DFT results

Ta2C [P-3m1], O trapped at a vacancy of Ta by PBEsol on rescaled r2SCAN geometries (remark: not checked against measurements) → log10 of the vacancy concentration per host atom required to trap 50% of the O at 100 °C -21.8, log10 of the vacancy concentration per host atom required to trap 50% of the O at 400 °C -12.5, log10 of the vacancy concentration per host atom required to trap 50% of the O at 800 °C -8.2